Simulation summary

Q: What does a mean-field microkinetic model on rev-vdW-DF2 (worse than guessing on published processes) give for three-step thermal ALD of WSi2 with WF6, SiCl4 and H2 pulses, in that order, on Si-terminated tetragonal WSi2(112) (doses: 10 Pa for 2 s then 100 Pa for 10 s then 100 Pa for 10 s, with 5 s purges) (remark: this model missed its lab check; some by-products' volatility is assumed; saturation is unsure, as dense layers rebuild the surface; no growth of WSi2; that may be false, as this functional puts deposition too far uphill)?
A: The net Si growth per cycle (300 °C) is 0.00 atoms/nm² and the net W growth per cycle (300 °C) is 0.00 atoms/nm².

Q: What does a mean-field microkinetic model on r2SCAN+rVV10//rev-vdW-DF2 (worse than guessing on published processes) give for thermal ALD of TiSi2 on Si-terminated C54-TiSi2(111) from Ti(CH3CH(CH3)O)4, then SiHCl3, then H2 (doses: 10 Pa for 2 s then 100 Pa for 10 s then 100 Pa for 10 s, with 5 s purges) (remark: this model missed its lab check; the model has no sink for the precursor's carbon, so any that stays limits growth; saturation is unsure, as dense layers rebuild the surface; etching, with solid SiO2 favoured; that may be false, as this functional puts deposition too far uphill; not yet steady)?
A: The net Si growth per cycle (300 °C) is -0.89 atoms/nm² and the net Ti growth per cycle (300 °C) is -0.44 atoms/nm².